At the r²SCAN level, Ge5Se2Te3 (R-3m) (at 2 GPa) shows a volumetric strain of -3.229 %.
According to GGA-PBEsol, Ag1 F12 Li1 Sb2 (R-3m) (at 5 gigapascals) has a volumetric strain of -10.48 %.
At the GGA-PBEsol level, cobalt nickel silicide (Co2NiSi6) (P-3m1) (at 2 gigapascals) shows a volumetric strain of -1.030 %.
At the GGA-PBEsol level, Ba2ZrTiO6 (P4/mmm) (at 16 GPa) shows a volumetric strain of -7.651 %.
At the r²SCAN level, hafnium tungsten molybdenum nitride (HfWMo2N4) (P3m1) (at 7.5 gigapascals) shows a volumetric strain of -2.093 %.